Within PBEsol, aluminium vanadate (space group F-43m) is found to have a Hill-averaged shear modulus G_H of 22.87 GPa, a Young's modulus (Voigt–Reuss–Hill average) of 63.76 GPa, an elastic stiffness coefficient c11 of 118.8 GPa and an elastic stiffness coefficient c12 of 90.59 GPa.
Within evGW0@r²SCAN, a substitutional I impurity at the Br site (IBr) in Cs2SnBr2Cl4 (space group I4/mmm) (1 of 8 replaced) (remark: doubtful) is found to have a computed width of the largest electronic gap close to E_F of 4.676 eV.
The (110) face of V9Mo (space group C2/m) (8.0-Å-thick slab) was studied in r²SCAN-L (remark: doubtful: it includes the strain energy of another functional's geometry), where its specific surface energy equals 2.75 J m-2.
A (110) film of HfPtPb (about 11 Å thick, with Ge for the outermost Pb) was studied in HSE12, where its computed band gap equals 0.00 eV.
The neutral Mo vacancy (VMo) (3-fold site) in Ta3Mo3Al2C4 (space group P-3m1) (48-atom cell, μ_i = μ_i(pure element)) was studied in PET-MAD-S 1.6 (machine-learned potential), where its formation enthalpy equals 1.45 eV.
Within PBEsol, Cd substituting for Ge in α-cristobalite GeO2 (space group P41212) (12.5% Cd) is found to have a cell parameter a of 5.011 Å, a c of 7.329 Å, an average nearest-neighbor distance at the 4-coordinate dopant site of 2.076 Å and a volume change per atom of 2.921 %.
Within PBEsol, Mg2Pt9Ni (space group P4/mmm) is found to have a DOS near E_F (about ±0.4 eV) of 0.976 states/eV per atom.
A substitutional Se impurity at the I site (SeI) in Cs2ScTlI6 (space group R-3) (1 of 18 replaced) was studied in PBEsol+SOC, where its net spin magnetic moment per cell equals 1.008 μB, its max. atomic spin moment m_s equals 0.304 μB and its max. abs. orbital moment on a single atom equals 0.026 μB.
A substitutional Al impurity at the N site (AlN) in silver tetracyanoborate (space group P-43m) (1 of 16 replaced) was studied in HISS, where its computed width of the largest electronic gap close to E_F equals 3.262 eV, its computed energy separation between the highest filled and lowest empty states equals 3.262 eV, its net spin magnetic moment per cell equals 2 μB and its max. atomic spin moment m_s equals 0.790 μB.
PdPt3Te5Se3 (space group R3) was studied in PBEsol, where its computed band gap equals 0.00 eV.
Within LDA, a neutral O interstitial (O_{i}) in AuRhO2 (space group P63/mmc) (32-atom cell, μ_i = μ_i(pure element)) (remark: doubtful: it includes the strain energy of another functional's geometry) is found to have a formation enthalpy of 0.40 eV.
A substitutional Re impurity at the Sr site (ReSr) in tetragonal SrCuO2 (1 of 8 replaced) was studied in HSE06, where its DOS near E_F (about ±0.4 eV) equals 0.123 states/eV per atom and its degree of spin polarisation around E_F equals -21.56 %.